Simulation summary

Ca2HfTiO6 in I4/m, at 6 GPa
functional: DFT-PBEsol
remark: doubtful
hole mass (harmonic mean over directions): 0.702 m_e